Calculated properties

* anatase TiO2 with 1 Ba for Ti and 1 O vacancy in 16 formula units, lowest arrangement found, stress-free, space group P1: r2SCAN+rVV10 (remark: not checked against measurements; the anatase cell is partly reconstructed) mean titanium–ligand distance 1.933 angstrom, Ti-site ECoN 5.6, mean barium–ligand distance 2.635 angstrom, Ba-site ECoN 6.6
* TiO2 in the rutile structure with Zr occupying 1 of the Ti sites in 8 formula units, P1 phase, epitaxially strained in the (110) plane to match IrO2: r2SCAN+rVV10 (remark: not checked against measurements; for one orientation of the dopants) mean titanium–ligand distance 1.953 angstrom, shortest Ti bond length 1.855 angstrom, Ti-site ECoN 5.6, largest titanium shift from the ideal position 0.21 angstrom, mean zirconium–ligand distance 2.068 angstrom, shortest Zr bond length 2.006 angstrom
* TiO2 (structure type: anatase), C2/c film in (112) orientation, strained -0.5% along both in-plane directions: r2SCAN+rVV10 (remark: not checked against measurements) mean titanium–ligand distance 1.943 angstrom, shortest Ti bond length 1.926 angstrom, Ti-site ECoN 6, largest titanium shift from the ideal position 0.01 angstrom, largest oxygen shift from the ideal position 0.01 angstrom
* brookite TiO2 with 1 Al for Ti and 1 Sb for Ti in 8 formula units, most favorable arrangement found, P1 symmetry, no external stress: r2SCAN+rVV10 (remark: not checked against measurements; the brookite cell's phonons weren't tested) mean titanium–ligand distance 1.943 angstrom, Ti-site ECoN 5.7, mean aluminum–ligand distance 1.904 angstrom, Al-site ECoN 6, mean antimony–ligand distance 1.976 angstrom, Sb-site ECoN 6
* rutile-type TiO2–GeO2 superlattice with (001) interfaces, 3 and 1 cation planes in turn, stress-free, space group Amm2: r2SCAN+rVV10 (remark: not checked against measurements) mean titanium–ligand distance 1.948 angstrom, shortest Ti bond length 1.888 angstrom, Ti-site ECoN 5.9, largest titanium shift from the ideal position 0.12 angstrom, mean germanium–ligand distance 1.899 angstrom, shortest Ge bond length 1.889 angstrom
* TiO2 (structure type: anatase), (001) film, in-plane lattice fixed 50% of the way from stress-free to that of LaNiO3, I41/amd structure: r2SCAN+rVV10 (remark: not checked against measurements) mean titanium–ligand distance 1.948 angstrom, shortest Ti bond length 1.935 angstrom, Ti-site ECoN 6, largest titanium shift from the ideal position 0.00 angstrom, largest oxygen shift from the ideal position 0.01 angstrom
* anatase TiO2 with 1 Ti replaced by Sn in a supercell of 8 formula units, P2 phase, (001) film, biaxial strain of +2%: r2SCAN+rVV10 (remark: not checked against measurements) mean titanium–ligand distance 1.962 angstrom, shortest Ti bond length 1.920 angstrom, Ti-site ECoN 6, largest titanium shift from the ideal position 0.09 angstrom, mean tin–ligand distance 2.046 angstrom, shortest Sn bond length 2.041 angstrom
* anatase TiO2 with 1 Mg for Ti and 1 W for Ti in 8 formula units, lowest arrangement found, stress-free, space group P-42m: r2SCAN+rVV10 (remark: not checked against measurements) mean titanium–ligand distance 1.945 angstrom, Ti-site ECoN 5.9, mean magnesium–ligand distance 2.034 angstrom, Mg-site ECoN 6, mean tungsten–ligand distance 1.905 angstrom, W-site ECoN 5.8